ordered Sb2S0.5Se0.5Te2 [R3m, #160], S_Se^0, 40-atom host supercell, chemical potentials taken from the elemental phases
functional: r2SCAN+D4
remark: doubtful: it includes the strain energy of another functional's geometry
defect formation energy: 0.03 eV

Zr2TiMo3N6 [P312, #149], Zr_Mo^0 (site 1 of 3), 36-atom supercell
functional: PBEsol
D(E) averaged from about 0.4 eV below to about 0.4 eV above E_F: 0.328 states/eV per atom

FeAs2O [Pmc21, #26], V_O^0, 32-atom supercell
functional: evGW0@r2SCAN
calculated width of the largest electronic gap close to E_F: 0.836 eV
calculated highest occupied to lowest unoccupied eigenvalue gap: 0.836 eV

Zr4NiGe [I422, #97], C_i^0, 24-atom host supercell, chemical potentials taken from the elemental phases
functional: TM
remark: doubtful: it includes the strain energy of another functional's geometry
defect formation energy: -0.37 eV

InGaBP3 [Imm2], neutral In-on-Ga antisite, 30-atom cell, from the pure elements
functional: r2SCAN+SOC
remark: doubtful: it includes the strain energy of another functional's geometry
defect formation energy: 0.85 eV

Ta2NbWS8 [P-6m2, #187], H_i^0, 36-atom supercell
functional: HSE06+D3(BJ)
D(E) averaged from about 0.4 eV below to about 0.4 eV above E_F: 0.362 states/eV per atom

MnGa4 [Im-3m, #229], Pt_Mn, substituted fraction x = 1/8
functional: PBEsol
remark: doubtful
ΔE_sub: 1.05 eV

ordered In0.2Ga0.8P0.4As0.6 [I-4m2, #119], (100) face, 8.0 Å thick layer
functional: r²SCAN
calculated band-gap energy: 1.31 eV

CaCo4As2 [P42/mnm, #136]
functional: PBEsol+DMFT
calculated band-gap energy: 0.00 eV

PH4Br [P4/nmm], sheet, 3 layers
functional: HSE06+D3
calculated band-gap energy: 4.63 eV

TiPdSi [P-62m, #189]
functional: HSE06
D(E) averaged from about 0.2 eV below to about 0.2 eV above E_F: 0.394 states/eV per atom

SrLa4Pt4 [I4/m], (100) surface, 14.3 Å film
functional: r²SCAN
surface energy σ: 0.72 J/m2

SrRh2SiGe [I4mm, #107], V_Ge^0, 25-atom host supercell, chemical potentials taken from the elemental phases
functional: HSE06
remark: doubtful: it includes the strain energy of another functional's geometry
defect formation energy: 2.80 eV

LaYP2 [R-3m, #166], (11-20) face, 10.2 Å thick layer
functional: vdW-DF-C09
remark: doubtful: it includes the strain energy of another functional's geometry
surface energy σ: 1.65 J/m2

Ru2Ni [Cmcm, #63]
functional: PET-OMat-S (machine-learned potential)
Voigt–Reuss–Hill shear modulus: 111.8 GPa
Young's modulus (Voigt–Reuss–Hill average): 294.3 GPa
Poisson's ratio ν_H in the Hill approximation: 0.317
v_L (polycrystal): 6.074 km/s
speed of sound (shear waves, polycrystal): 3.148 km/s
Debye temperature from elastic wave velocities: 448.5 K

Sn3O4 [Pbam]
functional: HSE06
strong-absorption onset (α = 10 μm⁻¹): 3.010 eV
reflectivity at 589 nm: 18.33 %
index of refraction at 589 nm: 2.495
extinction coefficient κ (λ = 589 nm): 0.065
index of refraction at 193 nm: 1.962
extinction coefficient κ (λ = 193 nm): 1.442

Sc3Te4 [P-1, #2], P_Te (4-fold site), substituted fraction x = 1/20
functional: PET-MAD-S 1.6 (machine-learned potential)
ΔE_sub: 0.05 eV

ordered K1.75Na0.25O [Imm2, #44]
functional: PBEsol
volume: 23.7 Å^3/atom

Mn2FePtNi2 [P4mm, #99], (110) face, 7.7 Å thick layer
functional: EV93
D(E) averaged from about 0.2 eV below to about 0.2 eV above E_F: 0.701 states/eV per atom
spin polarization near E_F: -46.96 %
max. atomic spin moment m_s: 4.056 Bohr magnetons

delafossite CuInO2 [R-3m, #166], Be_In, substituted fraction x = 1/7
functional: PBEsol
remark: doubtful
calculated width of the largest electronic gap close to E_F: 0.661 eV

Ti2TaMo3 [P4mm, #99]
functional: r²SCAN
calculated band-gap energy: 0.00 eV

La6Ir2PtNi [R3, #146], V_Ir^0 (next to 6 La and 1 Ni), 30-atom host supercell, chemical potentials taken from the elemental phases
functional: PET-OMAD-S (machine-learned potential)
defect formation energy: 1.54 eV

TiCuAl6 [Cmmm, #65], V_Ti^0, 32-atom host supercell, chemical potentials taken from the elemental phases
functional: PBEsol
defect formation energy: 2.48 eV

ordered TaWS3.5Te0.5 [P3m1, #156]
functional: SOGGA11
D(E) averaged from about 0.4 eV below to about 0.4 eV above E_F: 0.350 states/eV per atom

Ca6AuSb2, (10-10) slab, film thickness ~14 Å, plane indexed on the ordered lattice, Sr replacing the outermost Ca atoms
functional: v2-sregTM
E_vac − E_F: 2.44 eV

Ba2N2Cl [C2/c, #15]
functional: PBEsol
D(E) averaged from about 0.4 eV below to about 0.4 eV above E_F: 0.389 states/eV per atom

ordered KTe0.5Se1.5 [P21/c, #14], Sb_Se (site 3 of 3), substituted fraction x = 1/12
functional: r2SCAN+D3(BJ)
remark: doubtful: it includes the strain energy of another functional's geometry
ΔE_sub: 0.87 eV

IrCuAl2 [Cmme, #67], Pb_Ir, substituted fraction x = 1/8
functional: LDA
D(E) averaged from about 0.4 eV below to about 0.4 eV above E_F: 0.279 states/eV per atom

CoAgCu4 [P4mm, #99]
functional: EAM (force field)
Voigt–Reuss–Hill shear modulus: 35.14 GPa
Young's modulus (Voigt–Reuss–Hill average): 95.80 GPa
elastic constant C11: 162.8 GPa
elastic constant C12: 65.09 GPa
elastic constant C13: 112.1 GPa
elastic constant C33: 170.6 GPa

W4MoO12 [I4/mmm, #139]
functional: HSE06
D(E) averaged from about 0.4 eV below to about 0.4 eV above E_F: 0.237 states/eV per atom
spin polarization near E_F: 16.81 %
max. atomic spin moment m_s: 0.989 Bohr magnetons

VCo8 [I4/mmm, #139]
functional: PBEsol
remark: doubtful
lowest optical phonon frequency at Γ (imaginary shown as negative): 176.3 cm⁻¹

BaMoO4 [I41/amd], V substituting for Mo, 1 in 8
functional: HSE06
calculated width of the largest electronic gap close to E_F: 3.855 eV
calculated highest occupied to lowest unoccupied eigenvalue gap: 1.169 eV
net spin magnetic moment per cell: 1 Bohr magnetons
max. atomic spin moment m_s: 0.275 Bohr magnetons
experiment: undoped BaMoO4 (scheelite, I41/a): optical gap 4.3 eV (powder, solid-state synthesis at 900 C, crystallite size 154 nm, UV-Vis absorption)